Calculated properties

Q: What does HSE06 give for a (112̄0) slab of RbCaCO₃F [No. 187] (10.2 Å film)?
A: The γ_surf is 0.4 J m⁻².

Task: estimate the HSE06 result for a (110) slab of CaAuBi [No. 216] (9.7 Å film) (remark: doubtful: it includes the strain energy of another functional's geometry).
Answer: γ_surf 0.7 J m⁻²

Q: What does PBEsol give for a (010) slab of YWN₃ [No. 12] (3.6 Å film)?
A: The γ_surf is 1.2 J m⁻².

Task: estimate the r2SCAN result for a (110) slab of MgHN [No. 40] (5.3 Å film).
Answer: γ_surf 1.1 J m⁻²

Q: What does BLYP give for a (112̄0) slab of hexagonal tantalum diboride (7.7 Å film) (remark: doubtful: it includes the strain energy of another functional's geometry)?
A: The γ_surf is 1.4 J m⁻².

Q: What does r2SCAN give for the (100) surface of Cs2OsO2Cl4 [I4/mmm] (7.2 Å film)?
A: The γ_surf is 0.1 J m⁻².

Task: estimate the HSE06 result for a (101) slab of PtPd₃Au₂ [No. 123] (13.6 Å film) (remark: doubtful: it includes the strain energy of another functional's geometry).
Answer: γ_surf 1.4 J m⁻²

Task: estimate the PBEsol result for the (010) surface of InGa4As4Sb [Cm] (6.2 Å film).
Answer: γ_surf 0.6 J m⁻²

Q: What does LDA give for a (110) slab of TaPt [No. 129] (11.8 Å film) (remark: doubtful: it includes the strain energy of another functional's geometry)?
A: The γ_surf is 2.5 J m⁻².

Q: What does SevenNet-0 (machine-learned potential) give for the (110) surface of BaAu2Si [I41/amd] (9.4 Å film)?
A: The γ_surf is 0.4 J m⁻².

Task: estimate the PBEsol+D3(BJ) result for the (0001) surface of Li3As [P63/mmc] (15.6 Å film).
Answer: γ_surf 0.9 J m⁻²

Q: What does HSE03 give for a (100) slab of ZrIrCu [No. 63] (6.3 Å film) (remark: doubtful: it includes the strain energy of another functional's geometry)?
A: The γ_surf is 2.0 J m⁻².